First-principles data

At the r2SCAN level, Hf6RuSb2 (P-62m) shows a bulk modulus K of 133 GPa.
At the r2SCAN level, a Nb2GeB2(001) slab (Pmmn) shows an adsorption energy of intact H2O (r²SCAN) of -0.12 eV.
At the r²SCAN+U, of the electrons alone, at long wavelengths level, Tl4WO5 (I4) shows a real part of the refractive index of 2.637 and a refractive index anisotropy (Δn) of 0.051.
At the r2SCAN level, KV3S6 (P-62m) shows a V/N of 21.9 Å³/atom.